Computed values

* NbSi$_{6}$TaTi in P2: GGA-PBEsol volume 14.2 Å³ per atom
* Au$_{2}$Ti in I4/mmm: PBEsol+DMFT largest lasting moment of a d shell in the paramagnet 0.415 μB, largest instantaneous moment of a d shell 1.686 μB, mass enhancement of the quasiparticles 1.475
* MgSe$_{3}$Sr$_{2}$ in P$\bar{3}$m1: GGA-PBEsol electron effective mass 0.39 electron masses
* Mo$_{2}$W$_{5}$ in R$\bar{3}$m: EAM (force field) lowest optical phonon at the zone centre (negative if imaginary) 139.6 cm⁻¹
* beryllium selenide (BeSe) in P4/nmm, +0.5% uniaxial strain parallel to [100]: HSE06+D3 lattice constant c 5.741 Å, density 3.905 g/cm³, mean distance to the nearest neighbour 2.242 Å, shortest distance from Be to its first shell of neighbours 2.242 Å, longest distance from Be to its first shell of neighbours 2.247 Å, mean transverse strain -0.116 %; vs expt.: unstrained BeSe (sphalerite, F-43m): density = 4.315 g/cm³
* chromium disilicide (CrSi$_{2}$) in Fddd: r²SCAN formation energy -0.20 eV per atom; vs expt.: CrSi2 (C40, P6222): formation enthalpy = -24 kcal/mol
* AsCuSe in P$\bar{3}$m1: r²SCAN formation energy -0.11 eV per atom
* AuLi$_{2}$NaO in P4/mmm: SevenNet-l3i5+D3(BJ) (machine-learned potential) volume 14.3 Å³ per atom
* Al$_{2}$Ga$_{2}$N$_{3}$P in Pmm2: WC density of states within about 0.2 eV of the Fermi level 0.034 states/eV per atom
* Cu$_{4}$LaSi$_{4}$Sr in Cmmm: GGA-PBEsol density 5.888 g/cm³, mean distance to the nearest neighbour 2.557 Å, lattice constant a 5.815 Å, lattice constant b 9.861 Å, lattice constant c 5.833 Å, mean distance from Sr to its 16 nearest neighbours 3.185 Å
* K$_{2}$Li$_{2}$Se$_{4}$Zr in C2/m: GGA-PBEsol shear modulus (Hill average) 20.66 GPa, Young's modulus (Hill average) 51.40 GPa, Poisson's ratio (Hill average) 0.244, longitudinal speed of sound in a polycrystal 3.961 km/s, transverse speed of sound in a polycrystal 2.306 km/s
* Ti2TaNbGe2 in P-4m2, on the lattice of Sc2TaNbGe2: rev-vdW-DF2 density of states within about 0.2 eV of the Fermi level 0.718 states/eV per atom